Calculated properties

r2SCAN meta-GGA gives a tetragonal intermetallic NbFeNi2(100) slab in No. 139 (7.2 Å slab) (remark: doubtful: it includes the strain energy of another functional's geometry) a surface energy of 2.5 J/m².
r2SCAN+D3(BJ) gives SrCuZn3 in Cmcm a density of states within about 0.2 eV of the Fermi level of 0.539 states/eV per atom.